Calculated properties

Ga<sub>4</sub>RhNi<sub>2</sub>La in R-3m, #166 | r2SCAN meta-GGA | bandwidth of hyperbolic dispersion: 0.00 eV | average interband ε₂ between 800 and 2500 nm: 35
Ga<sub>9</sub>Ir<sub>2</sub>Ca in P6/mmm, #191 | r2SCAN meta-GGA | bandwidth of hyperbolic dispersion: 0.00 eV | average interband ε₂ between 800 and 2500 nm: 19
YbPtZn in Pnma | r2SCAN meta-GGA | bandwidth of hyperbolic dispersion: 0.00 eV | average interband ε₂ between 800 and 2500 nm: 47
Ag2Ga3 in Fdd2 | r2SCAN meta-GGA | bandwidth of hyperbolic dispersion: 0.00 eV | average interband ε₂ between 800 and 2500 nm: 78
Zr<sub>4</sub>AsP<sub>2</sub> in Cmcm, #63 | r2SCAN meta-GGA | bandwidth of hyperbolic dispersion: 0.00 eV | average interband ε₂ between 800 and 2500 nm: 41
Zr<sub>6</sub>O in P-31m, #162 | r2SCAN meta-GGA | bandwidth of hyperbolic dispersion: 0.00 eV | average interband ε₂ between 800 and 2500 nm: 40
Bi<sub>2</sub>Ac<sub>3</sub>Te in Immm, #71 | r²SCAN+rVV10 | bandwidth of hyperbolic dispersion: 0.00 eV | average interband ε₂ between 800 and 2500 nm: 0.28
HfNbMo6 in Amm2 | r2SCAN meta-GGA | bandwidth of hyperbolic dispersion: 0.00 eV | average interband ε₂ between 800 and 2500 nm: 42
CaYSi3 in Cmcm | r2SCAN meta-GGA | bandwidth of hyperbolic dispersion: 0.00 eV | average interband ε₂ between 800 and 2500 nm: 35
CoSbTe in Pmn21 | r2SCAN meta-GGA | bandwidth of hyperbolic dispersion: 0.07 eV | average interband ε₂ between 800 and 2500 nm: 8.2
SrNi2Sn in Pmma | r2SCAN meta-GGA | bandwidth of hyperbolic dispersion: 0.00 eV | average interband ε₂ between 800 and 2500 nm: 37
RuMg<sub>2</sub>Ca in Cmcm, #63 | r2SCAN meta-GGA | bandwidth of hyperbolic dispersion: 0.00 eV | average interband ε₂ between 800 and 2500 nm: 35